According to r2SCAN meta-GGA, triclinic Be3Co4P in P1, No. 1 has a density of 6.55 g/cm³, an energy above competing phases of 170 meV/atom, a cohesive energy of 4.43 eV/atom and a states at Fermi level of 0.26 per eV per atom.